DFT results

AgOsTaO6 [P312] by MACE-MPA-0 (machine-learned potential) -> shear modulus (VRH average) 24.74 GPa, VRH Young's modulus 65.31 GPa, second-order elastic constant C11 151.0 GPa, second-order elastic constant C12 72.03 GPa, second-order elastic constant C13 32.08 GPa, second-order elastic constant C33 56.49 GPa
ordered Sc0.25Al0.75N [P-43m] by SG4 -> shear modulus (VRH average) 78.06 GPa, VRH Young's modulus 205.4 GPa, second-order elastic constant C11 244.5 GPa, second-order elastic constant C12 156.0 GPa, second-order elastic constant C44 114.1 GPa
KB2SbO6 [R-3] by SevenNet-0 (machine-learned potential) -> shear modulus (VRH average) 31.14 GPa, VRH Young's modulus 77.61 GPa, second-order elastic constant C11 160.6 GPa, second-order elastic constant C12 25.58 GPa, second-order elastic constant C13 28.01 GPa, second-order elastic constant C33 47.21 GPa
Ba2CoAuN2 [Pmmm] by MACE-MPA-0 (machine-learned potential) -> shear modulus (VRH average) 24.14 GPa, VRH Young's modulus 63.59 GPa, highest zone-center phonon frequency of the computed cell 674.9 1/cm, Poisson's ratio from the Hill-averaged bulk and shear moduli 0.317, aggregate compressional wave velocity VP 3.468 km/s, transverse acoustic velocity vT in polycrystalline form 1.794 km/s
Tl2ScYSe4 [P1] by PET-MAD-S 1.6 (machine-learned potential) -> shear modulus (VRH average) 26.73 GPa, VRH Young's modulus 66.02 GPa, highest zone-center phonon frequency of the computed cell 242.1 1/cm, E − E(P2/m ordering) -2.081 meV atom⁻¹, Poisson's ratio from the Hill-averaged bulk and shear moduli 0.235, aggregate compressional wave velocity VP 3.462 km/s
Ti2ScSrBa2O9 [P-3m1] by MACE-MPA-0 (machine-learned potential) -> shear modulus (VRH average) 77.08 GPa, VRH Young's modulus 196.3 GPa, second-order elastic constant C11 251.8 GPa, second-order elastic constant C12 93.01 GPa, second-order elastic constant C13 91.39 GPa, second-order elastic constant C33 244.2 GPa
AlAg2BaS4 [I-42m] by PET-MAD-S 1.6 (machine-learned potential) -> shear modulus (VRH average) 23.06 GPa, VRH Young's modulus 61.00 GPa, second-order elastic constant C11 104.3 GPa, second-order elastic constant C12 63.98 GPa, second-order elastic constant C13 36.04 GPa, second-order elastic constant C33 65.00 GPa
Al2CuRu [P4/mmm] by PET-OMat-S (machine-learned potential) -> shear modulus (VRH average) 86.49 GPa, VRH Young's modulus 218.5 GPa, second-order elastic constant C11 244.8 GPa, second-order elastic constant C12 115.1 GPa, second-order elastic constant C13 103.6 GPa, second-order elastic constant C33 250.3 GPa
LaKCl4 [P4/mmm], in the KLaBr4 lattice by GGA-PBEsol -> shear modulus (VRH average) 9.11 GPa, VRH Young's modulus 22.22 GPa, second-order elastic constant C11 37.38 GPa, second-order elastic constant C12 15.98 GPa, second-order elastic constant C13 0.68 GPa
SnBa2OS3 [Immm] by AM05 -> shear modulus (VRH average) 24.87 GPa, VRH Young's modulus 65.85 GPa, Poisson's ratio from the Hill-averaged bulk and shear moduli 0.324, aggregate compressional wave velocity VP 4.393 km/s, transverse acoustic velocity vT in polycrystalline form 2.242 km/s
Mn2MgGeO6 [R3] by MACE-MPA-0 (machine-learned potential) (remark: not the ground state) -> shear modulus (VRH average) 73.03 GPa, VRH Young's modulus 190.3 GPa, second-order elastic constant C11 288.8 GPa, second-order elastic constant C12 125.8 GPa, second-order elastic constant C13 95.61 GPa, second-order elastic constant C33 248.0 GPa
ZnLiSrAs2 [I-4m2] by PET-MAD-S 1.6 (machine-learned potential) -> shear modulus (VRH average) 28.91 GPa, VRH Young's modulus 73.15 GPa, second-order elastic constant C11 117.8 GPa, second-order elastic constant C12 12.11 GPa, second-order elastic constant C13 33.30 GPa, second-order elastic constant C33 76.88 GPa
ordered AlAs0.375Sb0.625 [R3m] by MACE-MPA-0 (machine-learned potential) -> shear modulus (VRH average) 26.19 GPa, VRH Young's modulus 68.31 GPa, second-order elastic constant C11 96.47 GPa, second-order elastic constant C12 38.65 GPa, second-order elastic constant C13 36.38 GPa, second-order elastic constant C33 108.1 GPa
Rb3K3H4Br2 [C2] by GGA-PBEsol -> shear modulus (VRH average) 7.30 GPa, VRH Young's modulus 18.40 GPa, Poisson's ratio from the Hill-averaged bulk and shear moduli 0.261, aggregate compressional wave velocity VP 2.988 km/s, transverse acoustic velocity vT in polycrystalline form 1.700 km/s
PoSbBr [P3m1] by PET-MAD-S 1.6+D3(BJ) (machine-learned potential) -> shear modulus (VRH average) 13.24 GPa, VRH Young's modulus 34.47 GPa, second-order elastic constant C11 50.06 GPa, second-order elastic constant C12 17.04 GPa, second-order elastic constant C13 21.79 GPa, second-order elastic constant C33 39.97 GPa
Al2La6NO [Fm-3m] by MACE-MPA-0 (machine-learned potential) -> shear modulus (VRH average) 34.16 GPa, VRH Young's modulus 87.35 GPa, second-order elastic constant C11 117.4 GPa, second-order elastic constant C12 39.85 GPa, second-order elastic constant C44 31.40 GPa, Poisson's ratio from the Hill-averaged bulk and shear moduli 0.278
AgYO2 [R-3m] by LDA -> shear modulus (VRH average) 30.77 GPa, VRH Young's modulus 85.24 GPa, second-order elastic constant C11 179.5 GPa, second-order elastic constant C12 68.29 GPa, second-order elastic constant C13 91.03 GPa
Na2SiAsP [Ima2] by PET-OMAD-S (machine-learned potential) -> shear modulus (VRH average) 14.93 GPa, VRH Young's modulus 38.50 GPa, Poisson's ratio from the Hill-averaged bulk and shear moduli 0.290, aggregate compressional wave velocity VP 4.376 km/s, transverse acoustic velocity vT in polycrystalline form 2.381 km/s, elastic Debye temperature θD 279.3 K
Sc3Au3S3Te2Se [Cm] by PET-OMAD-S (machine-learned potential) -> shear modulus (VRH average) 20.83 GPa, VRH Young's modulus 54.82 GPa, Poisson's ratio from the Hill-averaged bulk and shear moduli 0.316, aggregate compressional wave velocity VP 3.313 km/s, transverse acoustic velocity vT in polycrystalline form 1.720 km/s, elastic Debye temperature θD 202.4 K
VLi3O4 [I-42m] by GGA-PBEsol -> shear modulus (VRH average) 35.81 GPa, VRH Young's modulus 91.52 GPa, second-order elastic constant C11 101.6 GPa, second-order elastic constant C12 49.49 GPa, second-order elastic constant C13 54.98 GPa
Cu2ZnTiS4 [I-4] by PET-MAD-S 1.6 (machine-learned potential) -> shear modulus (VRH average) 21.94 GPa, VRH Young's modulus 60.43 GPa, second-order elastic constant C11 99.58 GPa, second-order elastic constant C12 71.87 GPa, second-order elastic constant C13 73.64 GPa, second-order elastic constant C33 100.7 GPa
CuKH3 [I4/mmm], in the KAuH3 lattice by PET-OMat-S (machine-learned potential) -> shear modulus (VRH average) 7.58 GPa, VRH Young's modulus 14.90 GPa, second-order elastic constant C11 13.95 GPa, second-order elastic constant C12 -2.63 GPa, second-order elastic constant C13 0.76 GPa, second-order elastic constant C33 19.17 GPa
In2AgMnTe4 [I-42m] by PET-OMat-S (machine-learned potential) -> shear modulus (VRH average) 8.99 GPa, VRH Young's modulus 24.64 GPa, second-order elastic constant C11 41.02 GPa, second-order elastic constant C12 26.50 GPa, second-order elastic constant C13 27.80 GPa, second-order elastic constant C33 38.40 GPa
BaSrAgAs [F-43m] by PET-MAD-S 1.6 (machine-learned potential) -> shear modulus (VRH average) 18.95 GPa, VRH Young's modulus 48.57 GPa, second-order elastic constant C11 78.88 GPa, second-order elastic constant C12 16.08 GPa, second-order elastic constant C44 13.35 GPa, Poisson's ratio from the Hill-averaged bulk and shear moduli 0.281